| formula | case | functional | remark | result |
|---|---|---|---|---|
| amorphous SiO2 film surface with an areal OH density of 4.1/nm² | reaction O-H* + MoCl5 → O-MoCl4* + HCl at a full inhibitor layer of butyltrihydroxysilane (bound by Si(nBu)(OH)3 + H* → SiC4H11O2* + H2O; 2.8 per nm²), in-plane cell area 1.45 nm², pressure of the gas 10 Pa | transition-state theory on rev-vdW-DF2//r2SCAN+rVV10 | not checked against measurements; one patch of a glass that a learned potential made; the slab has a lower form; with estimated vibrations | log10 of the rate constant of the reaction from the adsorbed state in s⁻¹ (400 °C) 0.0 |
| a-Si3N4 with an areal density of 4.3 per nm² for NH2 and 4.3 per nm² for NH | reaction [C5H7O2]* + Ru(dmpd)2 → dmpd* + [C5H7O2]Ru(dmpd) (Ru(dmpd)2 = bis(2,4-dimethylpentadienyl)ruthenium) at a full inhibitor layer of acetylacetone (enol) (bound by Hacac + NH2* → C5H7O2* + NH3; 3.4 per nm²), less one molecule per cell,, in-plane cell area 1.16 nm², pressure of the gas 10 Pa | transition-state theory on ωB97M-V//r2SCAN+rVV10 | not checked against measurements; from a constrained structure, not a true saddle; its edge-sharing tetrahedra may be unusually reactive; one patch of a glass that a learned potential made; the slab has a lower form; with estimated vibrations | log10 of the rate constant of the reaction from the adsorbed state in s⁻¹ (250 °C) -57.9 |
| pristine Ru(0001) | reaction Hf(NEtMe)4 → C12H31HfN4* + H* (by C-H scission; Hf(NEtMe)4 = tetrakis(ethylmethylamido)hafnium) at a full inhibitor layer of butylphosphonic acid (bound by BuPO3H2 → PC4H10O3* + ½ H2; 5.7 per nm²), in-plane cell area 1.57 nm², pressure of the gas 10 Pa | transition-state theory on rev-vdW-DF2//r2SCAN+rVV10 | not checked against measurements; a structure isn't fully relaxed; a surface atom is drawn up, over an unknown barrier; from a constrained structure, not a true saddle; its electronic state is in doubt; the inhibitors move aside, over an unknown barrier; the reference layer relaxed to a lower form; with estimated vibrations | log10 of the rate constant of the reaction from the adsorbed state in s⁻¹ (250 °C) -76.4 |
| bare TiN(100) | reaction RuCp2 → C10H9Ru* + H* (by C-H scission, with the H going to the surface's N; RuCp2 = bis(cyclopentadienyl)ruthenium) at a full inhibitor layer of butanethiol (bound by BuSH → C4H9S* + ½ H2; 5.6 per nm²), 1.78 nm² cell, gas at 10 Pa | transition-state theory on rev-vdW-DF2//r2SCAN+rVV10 | not checked against measurements; from a constrained structure, not a true saddle; the inhibitors move aside, over an unknown barrier; the reference layer relaxed to a lower form; with estimated vibrations | log10 of the rate constant of the reaction from the adsorbed state in s⁻¹ (250 °C) -51.1 |
| bare Cu(111) | reaction HfCp(NMe2)3 → C11H22HfN3* + H* (by C-H scission; HfCp(NMe2)3 = (cyclopentadienyl)tris(dimethylamido)hafnium) at a full inhibitor layer of butylphosphonic acid (bound by BuPO3H2 → PC4H10O3* + ½ H2; 5.4 per nm²), 1.48 nm² cell, gas at 10 Pa | transition-state theory on optB88-vdW//r2SCAN+rVV10 | not checked against measurements; a surface atom is drawn up, over an unknown barrier; from a constrained structure, not a true saddle; the inhibitors move aside, over an unknown barrier; with estimated vibrations | log10 of the rate constant of the reaction from the adsorbed state in s⁻¹ (250 °C) -21.6 |
| Cu2O(100) with 5.6×10¹⁴ cm⁻² bridging OH (copper native oxide model) | reaction O-H* + Mo(C6H6)2 → O-Mo(C6H6)(C6H6·H)*, in-plane cell area 1.43 nm², pressure of the gas 10 Pa | transition-state theory on HSE06-D3(BJ)//r2SCAN+rVV10 | r2SCAN+rVV10 missed its lab check on sticking probabilities; a lower path may exist; with estimated vibrations | log10 of the rate constant of the reaction from the adsorbed state in s⁻¹ (250 °C) -3.0 |
| pristine Co(0001) | reaction Ru(EtCp)2 → Ru(EtCp)* + EtCp* (Ru(EtCp)2 = bis(ethylcyclopentadienyl)ruthenium) at a full inhibitor layer of acetylacetone (enol) (bound by Hacac → C5H7O2* + ½ H2; 2.7 per nm²), in-plane cell area 1.47 nm², pressure of the gas 10 Pa | transition-state theory on rev-vdW-DF2//r2SCAN+rVV10 | not checked against measurements; from a constrained structure, not a true saddle; with estimated vibrations | log10 of the rate constant of the reaction from the adsorbed state in s⁻¹ (250 °C) -35.1 |
| pristine W(110) | reaction AlMe2(OiPr) → AlC4H10O* + CH3* (AlMe2(OiPr) = isopropoxodimethylaluminium) at a full inhibitor layer of (dimethylamino)trimethylsilane (bound by SiMe3(NMe2) → SiC5H14N* + ½ H2; 2.0 per nm²), in-plane cell area 1.48 nm², pressure of the gas 10 Pa | transition-state theory on rev-vdW-DF2//r2SCAN+rVV10 | not checked against measurements; from a constrained structure, not a true saddle; the top may be a constrained point on the way into the layer; with estimated vibrations | log10 of the rate constant of the reaction from the adsorbed state in s⁻¹ (250 °C) 1.5 |
| wurtzite CoO(0001) with 5.7 bridging OH per nm² (a model of cobalt's native oxide) | reaction HfCp(OMe)3 → Hf(C5H5)(OMe)2* + OMe* (HfCp(OMe)3 = (cyclopentadienyl)trimethoxohafnium), 1.40 nm² cell, gas at 10 Pa | transition-state theory on optB88-vdW//r2SCAN+rVV10 | r2SCAN+rVV10 missed its lab check on sticking probabilities; includes a rearrangement of the surface; other bonds change too; the saddle may be that of another motion; this method nearly closes the oxide's gap; with estimated vibrations | log10 of the rate constant of the reaction from the adsorbed state in s⁻¹ (250 °C) 10.9 |
| amorphous HfO2 with 6.7 OH per nm² | reaction O-H* + Ru(C6H6)(chd) → O-Ru(chd)(C6H6·H)* (Ru(C6H6)(chd) = (benzene)(1,3-cyclohexadiene)ruthenium), 1.19 nm² cell, gas at 10 Pa | transition-state theory on optB88-vdW//r2SCAN+rVV10 | r2SCAN+rVV10 missed its lab check on sticking probabilities; a lower path may exist; one patch of a glass that a learned potential made; with estimated vibrations | log10 of the rate constant of the reaction from the adsorbed state in s⁻¹ (250 °C) -5.5 |
| amorphous Ta2O5 film surface with an areal OH density of 4.7/nm² | reaction O-H* + MoO2Cl2 → O-MoOCl2(OH)* at a full inhibitor layer of trimethoxy(propyl)silane (bound by Si(nPr)(OMe)3 + H* → SiC5H13O2* + CH4O; 1.6 per nm²), in-plane cell area 1.27 nm², pressure of the gas 10 Pa | transition-state theory on optB88-vdW//r2SCAN+rVV10 | not checked against measurements; one patch of a glass that a learned potential made; the slab has a lower form; with estimated vibrations | log10 of the rate constant of the reaction from the adsorbed state in s⁻¹ (400 °C) 3.0 |
| amorphous Al2O3 film surface with an areal OH density of 7.2/nm² | reaction [C6H6N]* + GaMe3 → Me* + [C6H6N]GaMe2 (GaMe3 = trimethylgallium) at a full inhibitor layer of aniline (bound by aniline + OH* → C6H6N* + H2O; 4.5 per nm²), less one molecule per cell,, in-plane cell area 1.11 nm², pressure of the gas 10 Pa | transition-state theory on optB88-vdW//r2SCAN+rVV10 | not checked against measurements; an unconfirmed saddle; one patch of a glass that a learned potential made; the slab has a lower form; with estimated vibrations | log10 of the rate constant of the reaction from the adsorbed state in s⁻¹ (250 °C) -3.4 |
| bare Mo(110) | reaction Mo(NtBu)2(NMe2)2 → Mo(NtBu)(NMe2)2* + NtBu* (Mo(NtBu)2(NMe2)2 = bis(tert-butylimido)bis(dimethylamido)molybdenum) at a full inhibitor layer of (dimethylamino)trimethylsilane (bound by SiMe3(NMe2) → SiC5H14N* + ½ H2; 2.0 per nm²), 1.54 nm² cell, gas at 10 Pa | transition-state theory on optB88-vdW//r2SCAN+rVV10 | not checked against measurements; from a constrained structure, not a true saddle; its electronic state is in doubt; the inhibitors move aside, over an unknown barrier; with estimated vibrations | log10 of the rate constant of the reaction from the adsorbed state in s⁻¹ (250 °C) -31.4 |
| Si(100) (2×1) reconstructed surface with every dimer atom capped by one H | reaction Si-H* + Ge2H6 → Si-GeH2(GeH3)* + H2, in-plane cell area 1.18 nm², pressure of the gas 10 Pa | transition-state theory on ωB97M-V//r2SCAN+rVV10 | r2SCAN+rVV10 missed its lab check on sticking probabilities; with estimated vibrations | log10 of the rate constant of the reaction from the adsorbed state in s⁻¹ (250 °C) -14.1 |
| hydroxylated monoclinic ZrO2(-111), with 4.5 bridging OH per nm² | reaction Ru(tmm)(CO)3 → Ru(tmm)(CO)2* + CO (Ru(tmm)(CO)3 = tricarbonyl(trimethylenemethane)ruthenium) at a full inhibitor layer of butanethiol (bound by BuSH + OH* → C4H9S* + H2O; 3.0 per nm²), less one molecule per cell,, 1.33 nm² cell, gas at 10 Pa | transition-state theory on ωB97M-V//r2SCAN+rVV10 | not checked against measurements; from a constrained structure, not a true saddle; the constraint may raise the top; with estimated vibrations | log10 of the rate constant of the reaction from the adsorbed state in s⁻¹ (250 °C) -4.4 |
| amorphous TiO2 film surface with an areal OH density of 4.1/nm² | reaction Ru(tmm)(CO)3 → Ru(tmm)(CO)2* + CO (Ru(tmm)(CO)3 = tricarbonyl(trimethylenemethane)ruthenium) at a full inhibitor layer of butylphosphonic acid (bound by BuPO3H2 + OH* → PC4H10O3* + H2O; 3.4 per nm²), in-plane cell area 1.46 nm², pressure of the gas 10 Pa | transition-state theory on rev-vdW-DF2//r2SCAN+rVV10 | not checked against measurements; one patch of a glass that a learned potential made; with estimated vibrations | log10 of the rate constant of the reaction from the adsorbed state in s⁻¹ (250 °C) -10.5 |
| amorphous WO3, OH coverage 4.1 nm⁻² (native WOx model) | reaction aniline → NHPh* + H* (by N-H scission), in-plane cell area 1.46 nm², pressure of the gas 10 Pa | transition-state theory on HSE06-D3(BJ)//r2SCAN+rVV10 | r2SCAN+rVV10 missed its lab check on sticking probabilities; one patch of a glass that a learned potential made; with estimated vibrations | log10 of the rate constant of the reaction from the adsorbed state in s⁻¹ (250 °C) -3.5 |